{"compound": "SrRh2(10-10) surface", "space_group": "#194", "system": "t_film = 9.3 Å", "method": "r2SCAN-L", "electronic density of states near the Fermi level (within about 0.2 eV) [states/eV per atom]": 1.108}